{"formula": "Mg2Zn2SeTe3", "sg": "P-4m2", "xc": "HSE06", "calculated band gap [eV]": 2.5}
{"formula": "CaAgGa2Si", "sg": "Imm2", "xc": "HSE12+SOC", "calculated band gap [eV]": 0.0}
{"formula": "Cs3PS4", "sg": "I-43m", "xc": "HSE06", "calculated band gap [eV]": 3.8}
{"formula": "lead(II) oxide", "sg": "P213", "case": "on the lattice of SnO", "xc": "HSE06", "calculated band gap [eV]": 3.1, "lab value": "unstrained PbO (α-PbO litharge, tetragonal, P4/nmm): band gap 1.92 eV"}
{"formula": "Ga3AlSb3As", "sg": "Pm", "xc": "HSE06", "calculated band gap [eV]": 0.3}
{"formula": "AgBS2", "sg": "C2/c", "case": "-2% biaxial strain in the (001) plane", "xc": "PBEsol+D3(BJ)", "calculated band gap [eV]": 1.5}
{"formula": "In3Al2P3As2", "sg": "Imm2", "case": "+2% biaxial strain in the (001) plane, other dimensions held", "xc": "HSE06", "calculated band gap [eV]": 1.4}
{"formula": "MgCdGe2P4", "sg": "I-4", "xc": "HSE06", "calculated band gap [eV]": 2.2}
{"formula": "YScAl2Ge2", "sg": "Pm", "xc": "HSE06", "calculated band gap [eV]": 0.0}
{"formula": "CsCdTlF4", "sg": "I4mm", "xc": "LDA (VWN)", "calculated band gap [eV]": 3.7}
{"formula": "MgB2Se2S2", "sg": "Cm", "xc": "HSE06", "calculated band gap [eV]": 2.6}
{"formula": "NbV2C2", "sg": "R-3m", "xc": "HISS", "calculated band gap [eV]": 0.0}
{"formula": "Ca2LaInO", "sg": "P4/mmm", "xc": "HSE06", "calculated band gap [eV]": 0.0}
{"formula": "rock-salt ScSe", "sg": "Fm-3m", "case": "-1% biaxial strain in the (001) plane", "xc": "GW (G₀W₀@PBEsol)", "calculated band gap [eV]": 0.0}
{"formula": "Cd2Zn5Se7", "sg": "R3m", "case": "on the lattice of Cd2Zn5S7", "xc": "HSE06", "calculated band gap [eV]": 2.2}
{"formula": "ordered Sn0.375Si0.625", "sg": "R3m", "xc": "HSE06", "calculated band gap [eV]": 0.0}